Computed values

## reaction Rh(CH2CHCH2)(CO)2(g) + AlI3(g) + 1/2 H2(g) → RhAl(s) + CH3CHCH2(g) + 2 CO(g) + 3/2 I2(g)
RPBE//rev-vdW-DF2 results
remark: this method missed its lab check, putting depositions too far uphill
reaction energy (electronic): 1.42 eV
ΔG at 200 °C with each gas at 1 bar: 0.17 eV
ΔG at 300 °C with each gas at 1 bar: -0.09 eV
ΔG at 400 °C with each gas at 1 bar: -0.34 eV

## reaction 2 [AlI3]2(g) + 1/2 [ScI3]2(g) + 6 H2(g) → Al3Sc(s) + AlI3(g) + 12 HI(g)
rev-vdW-DF2 results
remark: this method missed its lab check, putting depositions too far uphill
reaction energy (electronic): 13.20 eV
ΔG at 200 °C with each gas at 1 bar: 9.57 eV
ΔG at 300 °C with each gas at 1 bar: 8.91 eV
ΔG at 400 °C with each gas at 1 bar: 8.26 eV

## reaction Ru(EtCp)2(g) + 28 N2O(g) → Ru(s) + 14 CO2(g) + 9 H2(g) + 28 N2(g)
rev-vdW-DF2 results
remark: this method missed its lab check, putting depositions too far uphill
reaction energy (electronic): -62.01 eV
ΔG at 200 °C with each gas at 1 bar: -79.60 eV
ΔG at 300 °C with each gas at 1 bar: -82.67 eV
ΔG at 400 °C with each gas at 1 bar: -85.81 eV

## MoF6(g) + 7/2 SiH3Cl(g) → MoSi2(s) + 3/2 SiF4(g) + 7/2 H2(g) + 7/2 HCl(g)
RPBE//rev-vdW-DF2 results
remark: this method missed its lab check, putting depositions too far uphill
reaction energy (electronic): -4.82 eV
ΔG at 200 °C with each gas at 1 bar: -6.92 eV
ΔG at 300 °C with each gas at 1 bar: -7.32 eV
ΔG at 400 °C with each gas at 1 bar: -7.74 eV

## reaction Ti(C6H6)2(g) + Al(CH3)3(g) + 39/2 H2(g) → TiAl(s) + 15 CH4(g)
optB88-vdW//rev-vdW-DF2 results
remark: this method missed its lab check, putting depositions too far uphill
reaction energy (electronic): -15.17 eV
ΔG at 200 °C with each gas at 1 bar: -8.86 eV
ΔG at 300 °C with each gas at 1 bar: -8.17 eV
ΔG at 400 °C with each gas at 1 bar: -7.42 eV

## NbBr5(g) + 13/2 SiH3Cl(g) → NbSi2(s) + 5/4 SiBr4(g) + 13/4 SiH2Cl2(g) + 13/2 H2(g)
rev-vdW-DF2 results
remark: this method missed its lab check, putting depositions too far uphill
reaction energy (electronic): -2.38 eV
ΔG at 200 °C with each gas at 1 bar: -4.03 eV
ΔG at 300 °C with each gas at 1 bar: -4.33 eV
ΔG at 400 °C with each gas at 1 bar: -4.64 eV

## reaction 1/3 Rh(s) + CH3CH2I(g) → 1/3 RhI3(s) + 3/4 C(s) + 5/4 CH4(g)
r²SCAN+rVV10//rev-vdW-DF2 results
remark: not checked against measurements
reaction energy (electronic): -1.34 eV
ΔG at 200 °C with each gas at 1 bar: -1.34 eV
ΔG at 300 °C with each gas at 1 bar: -1.33 eV
ΔG at 400 °C with each gas at 1 bar: -1.33 eV

## reaction Mo(PhMe)2(g) + 7 chd(g) → Mo(s) + 28/3 C6H6(g) + 8 H2(g), chd: 1,3-cyclohexadiene
RPBE//rev-vdW-DF2 results
remark: this method missed its lab check, putting depositions too far uphill
reaction energy (electronic): -2.72 eV
ΔG at 200 °C with each gas at 1 bar: -9.61 eV
ΔG at 300 °C with each gas at 1 bar: -10.71 eV
ΔG at 400 °C with each gas at 1 bar: -11.83 eV